Computed values

When VHfSi₄ (space group #38) is calculated with PBE, the atomic volume is 14.8 Å3/atom.